Calculated properties

r²SCAN on HSE06 geometries gives a S atom occupying an O lattice site complexed with a S atom occupying an O lattice site (SO–SO) in wurtzite ZnO (charge +1, spin 1/2, about Cs symmetry, nucleus: Zn with 3 O at 1.94 to 1.95 Å and 1 S at 2.29 Å, 2.29 Å from the atom with the most spin, mean of 2 alike) (remark: this charge is never the stable one; the isotropic part lacks core polarization) an isotropic hyperfine coupling constant of ⁶⁷Zn of -6.66 MHz and a ⁶⁷Zn anisotropic hyperfine constant b (A∥ = a + 2b) of -0.81 MHz.